Calculated properties

binary-encounter-Bethe (BEB) theory on Hartree-Fock orbitals with an ωB97M-V threshold run on gaseous V(NMe2)2, name: bis(dimethylamido)vanadium (remark: not checked against measurements) finished: electron-impact ionization rate coefficient (Maxwellian electrons, kT = 2 eV) = 9.5e-16 m³/s
binary-encounter-Bethe (BEB) theory on Hartree-Fock orbitals with an ωB97M-V threshold run on gaseous BMe2(SiMe3), name: dimethyl(trimethylsilyl)borane (remark: not checked against measurements) finished: electron-impact ionization rate coefficient (Maxwellian electrons, kT = 2 eV) = 4.6e-16 m³/s, electron-impact ionization rate coefficient (Maxwellian electrons, kT = 3 eV) = 3.7e-15 m³/s, electron-impact ionization rate coefficient (Maxwellian electrons, kT = 5 eV) = 2.5e-14 m³/s, electron-impact ionization rate coefficient (Maxwellian electrons, kT = 10 eV) = 1.4e-13 m³/s
binary-encounter-Bethe (BEB) theory on G0W0 levels//ωB97X-D3(BJ) run on gaseous In(OEt), name: ethoxoindium (remark: not checked against measurements) finished: electron-impact ionization rate coefficient (Maxwellian electrons, kT = 2 eV) = 4.8e-16 m³/s, electron-impact ionization rate coefficient (Maxwellian electrons, kT = 3 eV) = 3.3e-15 m³/s, electron-impact ionization rate coefficient (Maxwellian electrons, kT = 5 eV) = 1.9e-14 m³/s, electron-impact ionization rate coefficient (Maxwellian electrons, kT = 10 eV) = 8.9e-14 m³/s
binary-encounter-Bethe (BEB) theory on G0W0 levels//ωB97X-D3(BJ) run on gaseous HfEt(NMe2), name: (dimethylamido)(ethyl)hafnium (remark: not checked against measurements; the spin-orbit correction may lower a closed shell slightly too much) finished: electron-impact ionization rate coefficient (Maxwellian electrons, kT = 2 eV) = 2.9e-15 m³/s, electron-impact ionization rate coefficient (Maxwellian electrons, kT = 3 eV) = 1.3e-14 m³/s, electron-impact ionization rate coefficient (Maxwellian electrons, kT = 5 eV) = 5.1e-14 m³/s, electron-impact ionization rate coefficient (Maxwellian electrons, kT = 10 eV) = 1.9e-13 m³/s
binary-encounter-Bethe (BEB) theory on G0W0 levels//ωB97X-D3(BJ) run on gaseous GeMe3(SiCl3), name: trimethyl(trichlorosilyl)germane (remark: not checked against measurements) finished: electron-impact ionization rate coefficient (Maxwellian electrons, kT = 2 eV) = 5.3e-16 m³/s, electron-impact ionization rate coefficient (Maxwellian electrons, kT = 3 eV) = 4.9e-15 m³/s, electron-impact ionization rate coefficient (Maxwellian electrons, kT = 5 eV) = 3.5e-14 m³/s, electron-impact ionization rate coefficient (Maxwellian electrons, kT = 10 eV) = 1.9e-13 m³/s
binary-encounter-Bethe (BEB) theory on G0W0 levels//ωB97X-D3(BJ) run on gaseous InMe2(NC4H8), name: dimethyl(pyrrolidino)indium (remark: not checked against measurements) finished: electron-impact ionization rate coefficient (Maxwellian electrons, kT = 2 eV) = 9.4e-16 m³/s, electron-impact ionization rate coefficient (Maxwellian electrons, kT = 3 eV) = 6.3e-15 m³/s, electron-impact ionization rate coefficient (Maxwellian electrons, kT = 5 eV) = 3.7e-14 m³/s, electron-impact ionization rate coefficient (Maxwellian electrons, kT = 10 eV) = 1.8e-13 m³/s
binary-encounter-Bethe (BEB) theory on G0W0 levels//ωB97X-D3(BJ) run on gaseous AlMe2(dmae), name: (2-dimethylaminoethoxo)dimethylaluminium (remark: not checked against measurements) finished: electron-impact ionization rate coefficient (Maxwellian electrons, kT = 2 eV) = 5.8e-16 m³/s, electron-impact ionization rate coefficient (Maxwellian electrons, kT = 3 eV) = 4.8e-15 m³/s, electron-impact ionization rate coefficient (Maxwellian electrons, kT = 5 eV) = 3.2e-14 m³/s, electron-impact ionization rate coefficient (Maxwellian electrons, kT = 10 eV) = 1.7e-13 m³/s
binary-encounter-Bethe (BEB) theory on G0W0 levels//ωB97X-D3(BJ) run on gaseous WBr6, name: tungsten hexabromide (remark: not checked against measurements) finished: electron-impact ionization rate coefficient (Maxwellian electrons, kT = 2 eV) = 1.2e-15 m³/s, electron-impact ionization rate coefficient (Maxwellian electrons, kT = 3 eV) = 9.6e-15 m³/s, electron-impact ionization rate coefficient (Maxwellian electrons, kT = 5 eV) = 5.8e-14 m³/s, electron-impact ionization rate coefficient (Maxwellian electrons, kT = 10 eV) = 2.7e-13 m³/s
binary-encounter-Bethe (BEB) theory on Hartree-Fock orbitals with an ωB97M-V threshold run on gaseous Cr(CO)5(N2), name: pentacarbonyl(dinitrogen)chromium (remark: not checked against measurements; its ionization threshold is unsure) finished: electron-impact ionization rate coefficient (Maxwellian electrons, kT = 2 eV) = 5.5e-16 m³/s, electron-impact ionization rate coefficient (Maxwellian electrons, kT = 3 eV) = 3.2e-15 m³/s, electron-impact ionization rate coefficient (Maxwellian electrons, kT = 5 eV) = 1.8e-14 m³/s, electron-impact ionization rate coefficient (Maxwellian electrons, kT = 10 eV) = 9.9e-14 m³/s
binary-encounter-Bethe (BEB) theory on G0W0 levels//ωB97X-D3(BJ) run on gaseous SeCl(NHtBu), name: (tert-butylamido)chloroselenium (remark: not checked against measurements) finished: electron-impact ionization rate coefficient (Maxwellian electrons, kT = 2 eV) = 6.6e-16 m³/s, electron-impact ionization rate coefficient (Maxwellian electrons, kT = 3 eV) = 5e-15 m³/s, electron-impact ionization rate coefficient (Maxwellian electrons, kT = 5 eV) = 3.1e-14 m³/s, electron-impact ionization rate coefficient (Maxwellian electrons, kT = 10 eV) = 1.6e-13 m³/s
binary-encounter-Bethe (BEB) theory on G0W0 levels//ωB97X-D3(BJ) run on gaseous ZrCl(OH)3, name: chlorotrihydroxozirconium (remark: not checked against measurements) finished: electron-impact ionization rate coefficient (Maxwellian electrons, kT = 2 eV) = 2.5e-16 m³/s, electron-impact ionization rate coefficient (Maxwellian electrons, kT = 3 eV) = 2.4e-15 m³/s, electron-impact ionization rate coefficient (Maxwellian electrons, kT = 5 eV) = 1.7e-14 m³/s, electron-impact ionization rate coefficient (Maxwellian electrons, kT = 10 eV) = 9.3e-14 m³/s
binary-encounter-Bethe (BEB) theory on G0W0 levels//ωB97X-D3(BJ) run on gaseous Mg(NMe2)2, name: bis(dimethylamido)magnesium (remark: not checked against measurements) finished: electron-impact ionization rate coefficient (Maxwellian electrons, kT = 2 eV) = 1.1e-15 m³/s, electron-impact ionization rate coefficient (Maxwellian electrons, kT = 3 eV) = 6.7e-15 m³/s, electron-impact ionization rate coefficient (Maxwellian electrons, kT = 5 eV) = 3.5e-14 m³/s, electron-impact ionization rate coefficient (Maxwellian electrons, kT = 10 eV) = 1.6e-13 m³/s